formula; system; method; remark; N 1s BE (vs. E_vac of the adsorbate-free surface, one-point calibration to experiment) [eV]; N 1s binding energy shift relative to the substrate peak [eV]; final-state (screening) contribution to the N 1s binding energy shift from the substrate line [eV]
(0001) surface of β-Si₃N₄ with NH₂ and NH coverages of 6.0 and 6.0 nm⁻²; "N atom (in F4H2MoN; bonded to 2 H and Mo) of the adsorbed product of the step N-MoF5* + NH3 → N-MoF4(NH2)* + HF (earlier: MoF6 binds at N-H and loses F as HF), surface coverage 0.67 nm⁻²"; r2SCAN ΔSCF on r2SCAN+rVV10 geometries; "its lab check passed, but had no case like this; the product may have lower forms; less sure, as electrons probably drifted into a level that the hole pulls down"; 401.91; 1.49; 0.27